Q: What does GGA-PBE give for a slab cut parallel to the (010) plane of Ta-Mo compound TaMo (~9 Å thick ({110} of the parent cubic lattice), outermost Ta replaced by Ti)?
A: The density of states within about 0.2 eV of the Fermi level is 1.190 states/eV per atom.